{"formula": "ordered In0.75Ga0.25S", "sg": "Pm, no. 6", "xc": "PBEsol", "longitudinal speed of sound in a polycrystal [km/s]": 3.541, "transverse speed of sound in a polycrystal [km/s]": 2.092, "elastic Debye temperature [K]": 245.4}
{"formula": "ScInAl2O6 (scandium indium aluminum oxide)", "sg": "R3, no. 146", "xc": "PBE", "longitudinal speed of sound in a polycrystal [km/s]": 7.755, "transverse speed of sound in a polycrystal [km/s]": 4.374, "elastic Debye temperature [K]": 665.6}
{"formula": "B1 AlP", "xc": "GFN1-xTB (tight binding)", "longitudinal speed of sound in a polycrystal [km/s]": 7.164, "transverse speed of sound in a polycrystal [km/s]": 3.830, "elastic Debye temperature [K]": 492.1, "measured": "AlP (F-43m): Debye temperature = 687 K (300 K)"}
{"formula": "Al2InGaSb4 (aluminum indium gallium antimonide)", "sg": "P-42m, no. 111", "xc": "PET-OMAD-S (machine-learned potential)", "longitudinal speed of sound in a polycrystal [km/s]": 4.099, "transverse speed of sound in a polycrystal [km/s]": 2.295, "elastic Debye temperature [K]": 244.2}